A defect pair of the S vacancy and a Ti substitutional on Mo (VS–TiMo) in 2H-MoS2 (P6_3/mmc, #194) (2H polytype, at the measured lattice, charge -2, atom: Mo with 5 S at 2.37 to 2.40 Å, 2.4 Å from the defect) was studied in r2SCAN ΔSCF (remark: such values missed their lab check, which had only other elements), where its core-level Mo 3d binding-energy shift (relative to the perfect crystal) equals -1.24 eV, its initial-state part of the Mo 3d shift (relative to the perfect crystal) equals -1.13 eV and its final-state (screening) part of the Mo 3d shift (relative to the perfect crystal) equals -0.11 eV.
A Zn atom (bonded to 4 O; to 5 O without the defect; 2.62 Å from the defect) at interstitial H (charge -1; as H on metal; nearest metals Zn at 1.6 Å, In at 2.0 Å, Zn at 2.4 Å, Zn at 2.6 Å and Zn at 3.2 Å) in amorphous InGaZnO_x (In/Ga/Zn molar ratio 5/1/6) was studied in r2SCAN meta-GGA (remark: not checked against measurements; a learned potential made the glass; usually not the lowest form at this charge; includes a lasting rearrangement of the glass; without the cell's charged background, about 0.2 eV higher per unit of positive charge; with the core hole its sign may differ), where its initial-state Zn 1s binding-energy shift (relative to its element's mean in the defect-free film) equals -0.17 eV and its initial-state Zn 1s binding-energy shift (relative to the same atom without the defect) equals 0.21 eV.
gallium in place of an ruthenium atom in amorphous Ru37Ta37N26 (mean over sites) was studied in PBEsol on r2SCAN geometries (remark: not checked against measurements; a learned potential made the glass; some hops differ from the host atom's; only 1 site gave a value; sites were chosen for an easy hop of the host's atom), where its binding energy to a neighbouring Ru vacancy (positive if they attract) equals -0.48 eV.
Within binary-encounter-Bethe (BEB) theory on G0W0 levels//ωB97X-D3(BJ), gaseous SnH3 (name: tin trihydride) (remark: not checked against measurements) is found to have an electron energy at the peak of the ionization cross section of 51 eV.
Within DD-PBE0 on HSE06 geometries, a defect pair of a Zr substitutional on Si and a Ge substitutional on Si (ZrSi–GeSi) in alpha-quartz SiO2 (P3_221, #154) (charge -1, spin 1/2, about C1 symmetry, nucleus: O with 1 Si at 1.59 Å and 1 Ge at 1.81 Å, 1.81 Å from the atom with the most spin) (remark: a lower, rearranged state exists) is found to have an isotropic ¹⁷O hyperfine coupling a of -50.2 MHz, an axial ¹⁷O hyperfine coupling b (A∥ = a + 2b) of -6.95 MHz, a quadrupole coupling eQVzz/h of ¹⁷O of -5.42 MHz and a net spin on the atom (in its Voronoi cell) of 0.043 electrons.
Within HSE06 hybrid DFT, Rh on Ga's site in alpha-Ga2O3 (R-3c) is found to have a distance from the Rh atom to its nearest neighbour, O (charge +3) of 1.85 Å, a displacement of the Rh atom from the lattice site (charge +3) of 0.14 Å, a distance from the Rh atom to its nearest neighbour, O (charge +2) of 1.82 Å, a displacement of the Rh atom from the lattice site (charge +2) of 0.14 Å, a distance from the Rh atom to its nearest neighbour, O (charge +1) of 1.95 Å and a displacement of the Rh atom from the lattice site (charge +1) of 0.13 Å.
The reaction PH2* + H* → PH* + H2(g) (elimination from an adsorbed fragment; the group's H leaves with the other site's H) at a threefold atom at the trench's edge and the dimer atom that it bears (Ga-PH2 and As-H) on β2(2×4) GaAs (001) slab with an otherwise bare surface (2.55 nm² cell) was studied in r2SCAN+rVV10, where its zero-point correction to the activation barrier equals -0.09 eV.
Within r2SCAN on HSE06 geometries, a Pd substitutional on Ti (PdTi) in tetragonal SrTiO3 (charge -2, spin 1, about Ci symmetry, nucleus: Ti with 6 O at 1.80 to 2.02 Å, 3.89 Å from the atom with the most spin, mean of 2 alike) (remark: hardly checked against measurements for such a metal; much of the isotropic part may be the PAW potential's error; some of the distortion may be the host's own; the orbital term is left out, and may be large; in a test radical the isotropic part was over 25% off the all-electron value) is found to have an isotropic ⁴⁷Ti hyperfine coupling a of -4.15 MHz.